DFT results

| Crystal | Theory | Remark | log10(k1/s⁻¹), forward step, T = 200 °C | log10(k1/s⁻¹), forward step, T = 300 °C | log10(k1/s⁻¹), forward step, T = 400 °C | log10 of the reverse reaction rate per site in s⁻¹ at unit coverages and 300 °C | log10 of the reaction probability per gas-surface collision at 300 °C |
|---|---|---|---|---|---|---|---|
| bond scission of adsorbed HCOOH that gives CHOH* and O* on molybdenum (110) | harmonic transition-state theory on r²SCAN+rVV10//rev-vdW-DF2 | the same calculation in rev-vdW-DF2 missed its lab check on barriers | 9.1 | 9.8 | 10.3 | -1.7 | 0.0 |
| bond scission of adsorbed RuO2 that gives RuO* and O* on ruthenium (0001) | harmonic transition-state theory on r²SCAN+rVV10//rev-vdW-DF2 | the same calculation in rev-vdW-DF2 missed its lab check on barriers | 10.9 | 11.3 | 11.5 | 7.0 | 0.0 |